Within r²SCAN, CuZr2S4 [Fd-3m] is found to have a magnetic moment of 0.00 Bohr magnetons per atom.